Computed values

Within PBEsol (partly with r²SCAN force constants) + T-matrix and Boltzmann transport, a substitutional gold impurity at the zinc site in wurtzite ZnO (P6<sub>3</sub>mc) (charge -1, Au relaxed off the site, no free-carrier scattering, 1e20 defects/cm³) (remark: the same calculation in r2SCAN missed its lab check on dopants that give free carriers; the defect's scattering is probably a little low; the longest shear waves are probably too slow) is found to have an average inverse relaxation time for phonon-defect scattering at 0.5 THz (force-constant change ΔK only) of 0.053 ns⁻¹ and an average inverse relaxation time for phonon-defect scattering at 1 THz (force-constant change ΔK only) of 0.76 ns⁻¹. substitutional Ag on the Sc site at the Σ5 (210)[001] symmetric tilt grain boundary in L1₂-ordered Al<sub>3</sub>Sc (substituting on the most open Sc site, one solute atom per 1.12 nm²) was studied in DFT (r2SCAN) (remark: not checked against measurements; the solute relaxes over 1 Å off that site), where its bulk-to-segregation-site energy difference for the solute, substitutional in bulk Al<sub>3</sub>Sc as reference (negative = exothermic segregation) equals -0.71 eV. Within ωB97M-V//r²SCAN+rVV10, the reaction O-H* + O-Hf(MeCp)2(OMe)* → (O)2Hf(MeCp)2* + MeOH (later ligand exchange; following O-H* + Hf(MeCp)2Me(OMe) → O-Hf(MeCp)2(OMe)* + CH4; the grafted Hf is bonded to one O of the surface) on a-SiO<sub>2</sub> surface, OH coverage 4.1 nm⁻² (1.45 nm² cell) (remark: not checked against measurements; one patch of a glass that a learned potential made) is found to have a ΔE<sub>rxn</sub> (separated products) of 0.98 eV, a ΔE<sub>rxn</sub> (separated products, best site found) of 0.61 eV, a surface reaction energy excluding product desorption of 0.53 eV and a desorption energy of the gaseous product of 0.45 eV. The band of the bend of NH bonded to two Si (the lower in wavenumber of 2 such; one mode per cell) at the reacting site before the step N-H* + SiMe3Cl → N-SiMe2Cl* + CH4 on (0001)-oriented β-Si<sub>3</sub>N<sub>4</sub> with 6.0 NH<sub>2</sub> and 6.0 NH surface species per nm² (1.5 nm² cell) was studied in DFT (PBEsol) (remark: not checked against measurements; less sure, as it couples to atoms that were held), where its infrared band strength per cell for out-of-plane polarisation equals 7.8 km/mol. an isolated B⁰–P⁰ atom pair (lowest electronic state found, the interaction energy over the bare nuclei's repulsion) was studied in scalar-relativistic r²SCAN (remark: not checked against measurements), where its screening function at an interatomic distance of 1.3 Å equals 0.00158, its screening function at an interatomic distance of 1.4 Å equals -0.00142 and its screening function at an interatomic distance of 1.5 Å equals -0.00354. The reaction Cl* → Cl(g) (desorption of a radical) at a surface In atom on otherwise pristine InP(001)-2×4 in the mixed-dimer model (a neighbouring P bears nothing, 2.77 nm² cell) was studied in RPBE//r²SCAN+rVV10 (remark: not checked against measurements), where its energy cost of desorption equals 2.63 eV. La2InSi2 (Pbam) (r2SCAN structure, axes c < a < b) was studied in HSE06 + Boltzmann transport with a constant relaxation time (remark: the same calculation in r2SCAN missed its lab check on Hall coefficients for a constant mean free path; a component's sign depends on the scattering that is assumed; so anisotropic that a polycrystal's value can lie far from the mean), where its weak-field ordinary Hall coefficient at 295 K with the magnetic field along the a axis equals -3.20 ×10⁻¹⁰ m³/C, its low-field ordinary Hall constant at 295 K for a field applied along the b direction (positive if hole-like) equals 3.15 ×10⁻¹⁰ m³/C, its ordinary Hall coefficient R<sub>0</sub> in the low-field limit (T = 295 K, H ∥ c, negative for electrons) equals 26.0 ×10⁻¹⁰ m³/C and its ordinary R<sub>H</sub> at 295 K (low-field limit, directional average, negative if electron-like) equals 8.64 ×10⁻¹⁰ m³/C. Within hybrid DFT (HSE06), ScIrGe (scandium iridium germanide) (Pnma) (r2SCAN structure, axes b < a < c) (remark: its Fermi surface is small, so slight doping could change this greatly) is found to have a Fermi velocity averaged over the Fermi surface of 2.52 ×10⁵ m/s. The reaction Ti-O + H2O → Ti-OH + H-O of one molecule with one Ti-O bond in amorphous TiO<sub>2</sub> network (at one 1.88 Å bond picked for a low transition state, with the attacked Ti bonded to 5 O, and the leaving O to 3 Ti at angles of 101° and 127° to the bond) was studied in r²SCAN+rVV10 (remark: a learned potential made the glass), where its calculated band gap E<sub>g</sub> at Γ of the pristine host (no molecule present) equals 3.00 eV and its calculated supercell band gap at Γ with the unreacted molecule nearby equals 3.04 eV. an O vacancy near the interface of Hf0.5Zr0.5O2/SiO2 on Si(001) (1.8 Å into the amorphous Hf0.5Zr0.5O2 from interface 3, the second interface of SiO2 with Hf0.5Zr0.5O2, at a site bonded to 1 Hf + 1 Si) was studied in HISS (remark: one site in one model; one charge is only metastable; not converged with the cell's size; a lower structure may be missing; the same calculation in HSE06 missed its lab check), where its defect level (+2/0) above E<sub>V</sub> of silicon equals -0.37 eV. Within ωB97M-V/C-PCM//B3LYP-D4 with no outer waters and a literature proton hydration energy, the reaction [AsCl<sub>2</sub>(OH)] + Cl⁻ + H⁺ ⇌ [AsCl<sub>3</sub>] + H<sub>2</sub>O in aqueous solution (remark: not checked against measurements, and ωB97M-V/SMD's mean absolute error on binding constants is 8.1 log units) is found to have a log K at 25 °C of -4.3. Pd/Si-terminated Fe2P-type Pd2Si(0001) with a flat, clean surface (cut with its top layer 1.75 Å above the next (Pd/Si) layer, termination variant 2, primitive surface cell) was studied in DFT (r2SCAN) (remark: not checked against measurements), where its interband share of electron reflection equals 0.21.